DFT results

Calculations on a Si dangling bond (backed by three C) with added F near the interface of SiO2 on the polar faces of 4H-SiC (model 3) (0.7 Å into the 4H-SiC from interface 1, the Si face, (0001), of 4H-SiC against SiO2) with HISS (remark: one site in one model; shallow levels aren't counted; a lower structure may be missing) yield a lowest-energy charge state throughout the 4H-SiC gap of 0.00 e.